* aqueous [Zn(N2H4)(H2O)5]²⁺, octahedral, singlet, ligand bound by 1 amine N; ligand, in any protonation state: hydrazine: B3LYP-D4/C-PCM with 12 explicit outer waters average Zn–N(amine) bond length 2.114 Å, ⟨r(Zn–OH2)⟩ 2.173 Å, count of donated hydrogen bonds to outer-sphere water 11, number of H-bonds accepted by the solute from the outer waters 3